Simulation summary

hexagonal WSi$_{2}$ (P6$_{2}$22, #180), indium substituting for silicon, site fraction 1/18 | AM05 (remark: doubtful: it includes the strain energy of another functional's geometry) | substitution energy E$_{sub}$ 2.26 eV
Mg3ZnO4 (P3m1), (11-20) surface, 8.0 Å film | TPSS | computed energy gap 2.49 eV
Ga$_{4}$AlP$_{5}$ (R3m, #160), tin substituting for gallium (site 4 of 4), dopant: Sn, 25% | DFT-r2SCAN (remark: doubtful: the moment doesn't fit the electron count, so bands are partly filled on this k-mesh) | computed widest band gap in the vicinity of the Fermi level 0.595 eV | computed occupied-unoccupied gap 0.000 eV
In$_{5}$GaAl$_{2}$N$_{8}$ (Cm, #8) | DFT-r2SCAN | cell parameter a 22.66 Å | b lattice parameter 3.372 Å | length of lattice vector c 5.904 Å | conventional unit-cell parameter β 104.6 °